Computed values

According to LDA, S_P (site 2 of 5) in a sheet of As1 Ge5 P5 Si1 (10% S) (remark: doubtful) has a WF of 4.44 eV.
According to PBE, the (111) surface of NiSi2 [Fm-3m] (18.7 Å film) has a N(E) within ~0.2 eV of EF of 0.313 states/eV per atom.
According to r²SCAN+rVV10, an Al1 Nb1(010) slab [No. 65] (6.4 Å film) has a WF of 4.19 eV.
According to PBE, a Hf1 N3 Ti1 V1(11-20) slab [No. 156] (4.6 Å film) (remark: doubtful) has a surface energy σ of 2.47 J m⁻².
According to PBEsol, Nb1 O4 Sc1 [No. 7] has a ρ_calc of 5.206 g/cm^3, a mean nearest-neighbour (NN) spacing of 1.977 Å, an a of 4.990 Å, a unit-cell parameter b of 5.070 Å, a c-axis lattice parameter of 5.157 Å and a lattice parameter β (conventional cell) of 99.25 degrees.
According to PET-MAD-S 1.6+D3(BJ) (machine-learned potential), As3 Ga1 In2 [No. 44] has a V/N of 26.1 Å^3/atom.
According to LDA, a neutral N vacancy (site 2 of 4) in GeSi2N4 [P21/m] (28-atom cell, from the pure elements) has an E_form of 3.98 eV.
At the r2SCAN level, a Ge2 Ni1 Ti1(010) slab [No. 31] (11.5 Å film) shows a mean nearest-neighbour (NN) spacing of 2.458 Å, a z_max − z_min of the slab's atomic positions of 10.48 Å and a shortest interatomic distance d_min of 2.387 Å.